DFT results

crystal; symmetry; functional; magnetization M [μB/atom]; experimental value
FrMn(HSO4)(SO4)·2H2O; P1; r2SCAN+U; 0.26; -
hafnium cobalt silicide (HfCo4Si2); P4_2/mnm; r2SCAN; 0.78; -
intermetallic Zr6PtIn; Pm-3; r2SCAN; 0.04; -
intermetallic La5In2Bi2; Cmce; r2SCAN+rVV10; 0.11; -
intermetallic Ni12CuZn3; P4/mmm; r2SCAN; 0.38; -
yttrium iron carbide (Y2Fe5C4); Fmmm; r2SCAN; 0.24; -
rubidium lutetium manganese sulfide (RbLuMnS3); Cmcm; r2SCAN+rVV10; 0.00; -
Ce2NiN2; I4/mmm; r2SCAN; 0.00; -
La3MoO7; Cmcm; r2SCAN+U; 0.00; -
Mg3V5O4(BO3)4; P1; r2SCAN+U; 0.00; -
CaMn2I6; P-31m; r2SCAN+U+rVV10; 0.00; -
UPtIn; P-62m; r2SCAN; 0.00; saturation moment per atom = 0.0833 μB (Fe2P type, polycrystal, 4.2 K, spontaneous moment)